Calculated properties

Q: What does r²SCAN give for TiFeCoGa (F-43m)?
A: The crystal density is 8.082 g/cm³, the mean nearest-neighbour distance is 2.494 Å, the unit-cell edge length a is 5.759 Å and the mean distance between the gallium site and the 8 closest atoms is 2.494 Å.

Task: estimate the LDA result for Sc2AlN3 (P-3m1, trigonal).
Answer: volume 10 Å^3/atom

Task: estimate the vdW-DF2 result for Hf2Ti2SSe7 (P3m1, trigonal) (-1% (0001) biaxial strain).
Answer: theoretical E_gap 0.0 eV

Task: estimate the PBEsol result for Pb5ZnSe6 (C2/m, monoclinic).
Answer: theoretical lowest direct band-gap energy E_dir 0.720 eV

Q: What does HSE06 give for NaCd2GaSe3S (Cm)?
A: The theoretical E_gap is 2.2 eV.

Q: What does PET-OMat-S+D3(BJ) (machine-learned potential) give for SnZnSe2 (R3m, rhombohedral) (at 1 GPa)?
A: The volume is 26 Å^3/atom.

Task: estimate the SevenNet-0 (machine-learned potential) result for MgLaCu2Zn2 (P-3m1, trigonal).
Answer: ΔE_f -0.2 eV per atom

Q: What does LMBJ give for aluminum(II) oxide (I4/mmm, tetragonal)?
A: The theoretical lowest direct band-gap energy E_dir is 4.854 eV.

Q: What does r²SCAN give for Au2Al2Se3S (Pm, monoclinic)?
A: The theoretical E_gap is 1.9 eV.

Q: What does AK13 give for Ag2Sc2S3Se (C2, monoclinic) (remark: doubtful)?
A: The m_h* (harmonic average over directions) is 1.713 m0.

Task: estimate the DD-RSH-CAM result for Na2SnTeO6 (R3, rhombohedral) ([0001] axis strained by +2%, remaining dimensions unchanged).
Answer: theoretical lowest direct band-gap energy E_dir 6.619 eV

Q: What does r2SCAN+D3(BJ) give for niobium diphosphide (C2/m, monoclinic) (-1% (001) biaxial strain)?
A: The volume is 16 Å^3/atom.

Task: estimate the LDA result for ZnN6 (P21/c, monoclinic) (+1% (100) biaxial strain).
Answer: theoretical lowest direct band-gap energy E_dir 3.786 eV

Task: estimate the HSE06 result for Ti4NiAu (P4/mmm) (remark: without LO-TO splitting).
Answer: highest optical phonon frequency at Γ 324 cm⁻¹

Q: What does SG4 give for NiRu2 (P-3m1, trigonal)?
A: The density of states within about 0.2 eV of the Fermi energy is 1.397 states/eV per atom, the average Fermi velocity is 3.619 10⁵ m/s, the Hill-averaged shear modulus G_H is 145.4 GPa, the VRH Young's modulus is 373.8 GPa, the C11 is 531.0 GPa and the C12 is 222.1 GPa.

Task: estimate the BLYP result for R-niobia.
Answer: softest optical mode frequency at q = 0 (negative if unstable) 118.3 cm⁻¹